DFT results

| Formula | System | Theory | Remark | Result |
|---|---|---|---|---|
| Al-doped 3C-SiC (F-43m) with 3.7% of the C sites substituted (1.8×10²¹ cm⁻³) | regularly spaced neutral dopants, constrained to the pristine r2SCAN cell, no SO coupling | LAK on r2SCAN geometries | not checked against measurements; the valence band edge is ill-defined | shift on doping of the lowest level into which the valence band edge splits (majority spin) -0.253 eV; spectral weight of the lowest level into which the valence band edge splits (majority spin) 76 %; shift on doping of the second-lowest level into which the valence band edge splits (majority spin) 1.596 eV; spectral weight of the second-lowest level into which the valence band edge splits (majority spin) 18 % |
| Ti-doped ZnO (P63mc, 6.25% of Zn sites substituted, 2.6×10²¹ cm⁻³) | regularly spaced neutral dopants, constrained to the pristine r2SCAN cell, no SO coupling | DFT-r2SCAN | not checked against measurements | shift on doping of the lowest level into which the valence band edge splits (majority spin) -0.611 eV; spectral weight of the lowest level into which the valence band edge splits (majority spin) 9 %; shift on doping of the second-lowest level into which the valence band edge splits (majority spin) -0.019 eV; spectral weight of the second-lowest level into which the valence band edge splits (majority spin) 72 % |
| Al-doped 3C-SiC (F-43m) with 3.7% of the Si sites substituted (1.8×10²¹ cm⁻³) | regularly spaced neutral dopants, constrained to the pristine r2SCAN cell, no SO coupling | HSE06 on r2SCAN geometries | not checked against measurements | shift on doping of the lowest level into which the valence band edge splits -0.450 eV; spectral weight of the lowest level into which the valence band edge splits 12 %; shift on doping of the second-lowest level into which the valence band edge splits 0.197 eV; spectral weight of the second-lowest level into which the valence band edge splits 87 % |
| In2O3 (Ia-3) with Nb on 6.25% of the In sites (1.9×10²¹ cm⁻³) | periodic array of neutral dopants, site beside 6 O, at the undoped r2SCAN lattice, site symmetry 2, no spin-orbit coupling | HSE06 on r2SCAN geometries | not checked against measurements; another form is close in energy, and other methods may prefer it | shift on doping of the lowest level into which the valence band edge splits (minority spin) -0.150 eV; spectral weight of the lowest level into which the valence band edge splits (minority spin) 21 %; shift on doping of the second-lowest level into which the valence band edge splits (minority spin) -0.095 eV; spectral weight of the second-lowest level into which the valence band edge splits (minority spin) 60 % |